DFT results

Formula  System  Functional  Remark  Lower end of the Mo–Mo bond-length range [Å]  Upper end of the Mo–Mo bond-length range [Å]  Shortest Mo(surface)–O(adsorbate) bond length [Å]  Distance from Mo to its farthest bonded O neighbour in the adsorbate [Å]  Surface–adsorbate Mo–C bond length [Å]
pristine Mo(110)  surface Mo atom (bonded to 10 Mo, and to 2 O and C of the adsorbate; 0.2 Å above the adsorbate-free surface's top heavy atom) beside the adsorbed product of the step CCTBA → CO* + C11H10Co2O5* (CCTBA dissociates at its Co-C bond), θ = 0.89 nm⁻²  r²SCAN+rVV10  the product may have lower forms  2.64  3.25  2.24  2.34  2.33